Simulation summary

We ran r²SCAN on Sc3B4C [C2/m] and found that its ΔHf is -0.80 eV/atom. We ran r²SCAN+rVV10 on Cu(SO₂)₄(AsF₆)₂ [P2₁/c] and found that its crystallographic density Dx is 2.94 g/cm³, its energy relative to competing phases is 39 meV atom⁻¹ and its cohesive energy (E_coh) is 3.81 eV/atom. We ran r²SCAN+U on SrCa₂Cr₂O₇ [Cmcm] and found that its G-modulus is 93 GPa and its modulus of elasticity is 234 GPa. We ran PBEsol+DMFT at 600 K with a fixed double counting on Ti₄AlC₃ [P6₃/mmc] and found that its DMFT magnetic-ion character of the band-edge states (lesser of the two edge values, 0 if there is no gap or a broad band defines it) is 0.00 %.